formula & space group & method & energy of formation [eV per atom] \\
\hline
PbFCl-type lanthanum sulfofluoride & - & DFT-r2SCAN & -3.46 \\
HfWN2 & P63/mmc, hexagonal & DFT-r2SCAN & -0.83 \\
LuYCo6B4 & P6/mmm, hexagonal & DFT-r2SCAN & -0.42 \\
Li3Sn & R-3m & DFT-r2SCAN & -0.38 \\
Li2ReAl & P4/nmm & DFT-r2SCAN & -0.15 \\
Be4SiN4 & Cmcm, orthorhombic & DFT-PBE & -1.07 \\
Ni5ZnGa2 & Pmm2 & DFT-r2SCAN & -0.28 \\
PrSiB3 & I-4m2, tetragonal & DFT-PBE & -0.49 \\
Y(OH)2F & P21/m, monoclinic & r2SCAN+rVV10 & -2.70 \\
Cu2Te3 & Immm, orthorhombic & DFT-r2SCAN & 0.07 \\
EuAu2Al2 & P4/nmm, tetragonal & DFT-r2SCAN & -0.73 \\
La2AlAs & Cmcm & DFT-r2SCAN & -1.10 \\